Calculated properties

Task: estimate the r2SCAN+rVV10 result for a single In atom adsorbed at an A-type, square-microfaceted step of Os(0001).
Answer: d(Os)_min at the bottom of the step 2.84 Å, Bader charge at the step's foot 0.45 e and magnitude of the Hirshfeld spin moment at the step's foot 0.00 μ_B